Crystal  System  Method  Remark  Result
indium gallium oxide (amorphous, 3 In per 1 Ga)  In atom (bonded to 6 O; 3.02 Å from the defect) at interstitial H (charge -1; as H on metal; nearest metals Ga at 1.6 Å, Ga at 2.9 Å, In at 2.9 Å, In at 3.0 Å and Ga at 3.2 Å)  LAK on r2SCAN geometries  such values missed their lab check, which had only other elements; a learned potential made the glass; usually not the lowest form at this charge  quadrupole coupling C_Q of ¹¹⁵In 343 MHz
In2O3 in the amorphous phase  In atom (bonded to 6 O; 3.53 Å from the defect) at an O vacancy (charge 0; the missing O was bonded to 4 In; nearest metals In at 2.0 Å, In at 2.2 Å, In at 2.5 Å, In at 2.5 Å and In at 3.4 Å)  r²SCAN  such values missed their lab check, which had only other elements; a learned potential made the glass; it may ionize in a larger cell  quadrupole coupling C_Q of ¹¹⁵In -196 MHz; field-gradient asymmetry η 0.05